First-principles data

We ran hybrid DFT (HSE06) on Co₂RhAl₃ [Cmmm, #65] and found that its calculated band gap Eg is 0.00 eV.
When LaSc₂Ga₂N₅ [R-3m, #166] is calculated with GW (G0W0 from r2SCAN), the calculated band gap Eg is 0.56 eV.
We ran hybrid DFT (HSE06) on TiSi₃O₈ [Cmmm, #65] and found that its calculated band gap Eg is 3.61 eV.
When V₂TaSi₂ [P4/mbm, #127] is calculated with DFT (r2SCAN), the calculated band gap Eg is 0.00 eV.